Computed values

Crystal; Case; Functional; Remark; Result
oxygen vacancy near the a-Al2O3/a-InGaZnO4 interface; 3.9 Å into the amorphous InGaZnO4 from interface 2, at a site bonded to 3 Ga + 1 Zn; r2SCAN; "one site in one model; one charge is only metastable; the glass itself may hold the carrier; not converged with the cell's size; an unsure charge correction; a lower structure may be missing; the same calculation in HSE06 missed its lab check"; (+2/0) charge transition level above the VBM of amorphous InGaZnO4 2.32 eV
vacant O site with 2 of the surrounding O atoms replaced by 2 N near the SiO2/InGaZnO4 interface (both amorphous, model 2); 0.5 Å into the amorphous InGaZnO4 from interface 1; TASK; "one site in one model; one charge is only metastable; the glass itself may hold the carrier; the same calculation in HSE06 missed its lab check"; "(+3/+1) charge transition level above the VBM of amorphous InGaZnO4 -0.15 eV; (+2/+1) charge transition level above the VBM of amorphous InGaZnO4 -0.52 eV"